DFT results

B2 MnPd (+1% (001) biaxial strain) was studied in DFT-PBEsol, where its magnetic moment equals 0.00 μB per atom. BiSbSe3 (space group #9) was studied in DFT-r2SCAN (remark: doubtful: it relaxed to a cell whose proportions differ from the given one's by over 8%), where its mean atomic volume equals 31.0 A^3/atom.